- La6AgGa2 [Immm]: r²SCAN N_5d(EF) of La in states/(eV·La atom) 0.93, N_4f(EF) of La in states/(eV·La atom) 0.092, N_4d(EF) of Ag in states/(eV·Ag atom) 0.077, N_4s(EF) of Ga in states/(eV·Ga atom) 0.020, N_4p(EF) of Ga in states/(eV·Ga atom) 0.46
- LaZrIr [P4/nmm]: r²SCAN N_5d(EF) of La in states/(eV·La atom) 1.33, N_4f(EF) of La in states/(eV·La atom) 0.11, N_4d(EF) of Zr in states/(eV·Zr atom) 0.94, N_5d(EF) of Ir in states/(eV·Ir atom) 0.34
- NiPd3Sn6 [P2_1/c]: r²SCAN N_3d(EF) of Ni in states/(eV·Ni atom) 0.34, N_4d(EF) of Pd in states/(eV·Pd atom) 0.20, N_5s(EF) of Sn in states/(eV·Sn atom) 0.086, N_5p(EF) of Sn in states/(eV·Sn atom) 0.35
- YCuSb2 [P4/nmm]: r²SCAN N_4d(EF) of Y in states/(eV·Y atom) 0.25, N_3d(EF) of Cu in states/(eV·Cu atom) 0.10, N_5s(EF) of Sb in states/(eV·Sb atom) 0.029, N_5p(EF) of Sb in states/(eV·Sb atom) 0.37